Simulation summary

Li2NpF8 (#139) | r2SCAN+U | average Bader charge of Li: 0.94 e | average Bader charge of Np: 3.21 e | average Bader charge of F: -0.64 e
La3Mg3AuTl2 (#189) | r2SCAN | average Bader charge of La: 1.35 e | average Bader charge of Mg: 1.23 e | average Bader charge of Au: -3.19 e | average Bader charge of Tl: -2.27 e
LaPt5Ga2 (Immm) | r2SCAN | average Bader charge of La: 1.73 e | average Bader charge of Pt: -0.63 e | average Bader charge of Ga: 0.70 e
AgPdSn2F11 (#12) | r2SCAN | average Bader charge of Ag: 0.87 e | average Bader charge of Pd: 1.43 e | average Bader charge of Sn: 2.86 e | average Bader charge of F: -0.73 e
Sr2ZnRuO6 (#14) | r2SCAN | average Bader charge of Sr: 1.64 e | average Bader charge of Zn: 1.42 e | average Bader charge of Ru: 2.22 e | average Bader charge of O: -1.15 e
K3GeO3(NH2) (#2) | r2SCAN | average Bader charge of K: 0.84 e | average Bader charge of Ge: 2.29 e | average Bader charge of O: -1.39 e | average Bader charge of N: -1.40 e | average Bader charge of H: 0.38 e
SbS8Cl3 (#2) | r2SCAN+rVV10 | average Bader charge of Sb: 1.63 e | average Bader charge of S: 0.01 e | average Bader charge of Cl: -0.57 e
BaAcAlTe4 (#11) | r2SCAN+rVV10 | average Bader charge of Ba: 1.46 e | average Bader charge of Al: 2.02 e | average Bader charge of Ac: 1.93 e | average Bader charge of Te: -1.35 e